Simulation summary

Q: What does hybrid DFT (HSE06) give for interstitial hydrogen near the interface between amorphous HfO2 and the underlying amorphous Al2O3 (d = 2.3 Å from interface 2 into a-HfO2, bonding: 1 O (q = +1), 2 Hf (q = -1)) (remark: one site in one model; its depth differs with its charge)?
A: The total spin magnetisation in charge state -1 is 0.00 μ_B, the nearest-neighbour distance of the H atom (H–Hf), q = -1 is 1.907 Å and the IAO-based partial atomic charge on H at total charge -1 is -0.24 e.

Task: estimate the hybrid DFT (HSE06) result for a single hydrogen atom adsorbed on a suspended SnO monolayer (remark: such sites, shapes and spins missed their lab check).
Answer: net magnetic moment from spin at q = +1 0.0 μ_B, nearest-neighbor distance of the H atom (to O) in the +1 charge state 0.96 Å, Bader charge of the H atom in charge state +1 0.56 e, net magnetic moment from spin at q = 0 1 μ_B, nearest-neighbor distance of the H atom (to O) in the 0 charge state 0.96 Å and height of the H atom above the outermost atomic plane (q = 0) 1.57 Å

Q: What does hybrid DFT (HSE06) give for interstitial H near the interface of nitrided SiO2 on 4H-SiC(11-20) (3.8 Å into the amorphous SiO2 from interface 2, bonded to 1 N at charge +1, bonded to 1 Si at charge -1) (remark: one site in one model; its depth differs with its charge)?
A: The total spin magnetisation in charge state +1 is 0.00 μ_B, the nearest-neighbour distance of the H atom (H–N), q = +1 is 1.028 Å and the IAO-based partial atomic charge on H at total charge +1 is 0.34 e.

Q: What does hybrid DFT (HSE06) give for an N vacancy near the interface of Si3N4 on the polar faces of Al0.25Ga0.75N (3.7 Å into the amorphous Si3N4 from interface 2, the N face, (000-1), of Al0.25Ga0.75N against Si3N4, at a site bonded to 3 Si) (remark: one site in one model; the defect moves or rebonds away from this site)?
A: The total spin magnetisation in charge state +3 is 0.00 μ_B and the minimum Si–Si distance across the vacancy (q = +3) is 4.76 Å.